crystal  functional  remark  Allen-Feldman thermal conductivity at 300 K [W/(m K)]  thermal diffusivity at 300 K [mm²/s]
GeSbS glass (atomic ratio Ge:Sb:S = 14:37:49)  r2SCAN+rVV10  a learned potential made the glass; this method failed its lab check; its conductivities tend to be low  0.173  0.125
Nb$_{22.6}$Bi$_{8.4}$O$_{69}$ glass  r2SCAN+rVV10  a learned potential made the glass; this method failed its lab check; its conductivities tend to be low  0.657  0.318